DFT results

1. magnesium metasilicate (space group Ibam): optB86b-vdW+U m_e* 0.50 m₀
2. Y3GaAlSb5 (space group R3m): DFT (r2SCAN) m_e* 0.07 m₀
3. Ca2LaNbO6 (space group I4/m): DFT (r2SCAN) m_e* 0.97 m₀
4. ordered Ta0.75Nb0.25NO (space group Cm): AM05 (remark: doubtful) m_e* 0.92 m₀
5. MgSnSe3 (space group R-3): GLLB-SC m_e* 0.10 m₀
6. Li6NO5I (space group F-43m): r2SCAN+D3(BJ)-ATM m_e* 0.89 m₀
7. AuGaSe2 (space group I-42d): hybrid DFT (HSE06) (remark: doubtful: the gap is so narrow that the bands may be inverted) m_e* 0.04 m₀
8. CsK2Br3 (space group Immm): hybrid DFT (HSE06) m_e* 0.39 m₀
9. K2MgGeSe4 (space group I-42m): LMBJ m_e* 0.71 m₀
10. Cs3Ag2Br (space group P4/mmm): TASK m_e* 0.48 m₀
11. HfPt2S4Se2 (space group P-3m1): rVV10 m_e* 0.63 m₀
12. ordered AlP0.25As0.75 (space group Amm2): PBEsol+D3 m_e* 0.30 m₀
13. Sr2LaSbO6 (space group C2/m): optB88-vdW m_e* 0.58 m₀
14. ordered Mg0.4Cd0.4Hg0.2Te (space group Imm2): DFT-PBEsol m_e* 0.09 m₀
15. Ba3MgC4N8 (space group R-3m): revTPSS m_e* 0.62 m₀
16. CaSnSb2O8 (space group Cmmm): DFT-PBEsol (remark: doubtful: it relaxed to a cell whose proportions differ from the given one's by over 8%) m_e* 0.24 m₀
17. Hf2N2Te (space group Immm): TASK (remark: doubtful) m_e* 0.40 m₀
18. ordered Ga0.5Sc0.5YN2 (space group Cm): hybrid DFT (HSE06) m_e* 0.34 m₀
19. Ti2Pt2GePb (space group R3m): rev-vdW-DF2 m_e* 0.75 m₀
20. Ga4C3 (space group R-3m): DFT (r2SCAN) m_e* 0.21 m₀
21. MgCdC2N4 (space group R-3m), 1 + 1 superlattice: DFT (LDA) m_e* 0.86 m₀
22. CdZnAl4O8 (space group F-43m): DFT (LDA) m_e* 0.34 m₀
23. Y4AsN3 (space group Pm-3m): HSE12 m_e* 0.14 m₀
24. Mo2WN6 (space group C222): DFT-PBEsol m_e* 0.21 m₀
25. BaSrPtO3 (space group C2/m): vdW-DF2 (remark: doubtful) m_e* 0.42 m₀
26. In2SnCl2Br2 (space group C2/m): DFT (LDA) m_e* 0.43 m₀
27. RbTaSBr4 (space group C2): optB88-vdW m_e* 1.09 m₀
28. Na2MoO2S2 (space group C2/c): DFT (LDA) m_e* 1.37 m₀
29. ZnLa2SiO6 (space group R-3): DFT (r2SCAN) m_e* 1.28 m₀
30. Ca4ScGa5O13 (space group I-4): DFT-PBEsol m_e* 0.44 m₀
31. ordered Rb0.5K0.5ZnP (space group P-3m1): DFT (r2SCAN) (remark: doubtful) m_e* 0.18 m₀
32. Cd2Zn2SSe3 (space group P3m1): DFT (LDA) m_e* 0.07 m₀